{"compound": "monoclinic ordered Cd0.6Zn0.4S0.4Se0.6", "space_group": "Cm", "system": "iodine-for-selenium substitution (I_Se) (next to 1 Cd and 3 Zn), 1 out of 9", "method": "DFT-r2SCAN", "substitution energy [eV]": 1.63}
{"compound": "hexagonal potassium chromite (KCrO2)", "space_group": "P63/mmc", "system": "(11-20)-oriented surface, 7.6 Å slab", "method": "DFT-r2SCAN", "remark": "not the ground state", "ionization potential [eV]": 1.85}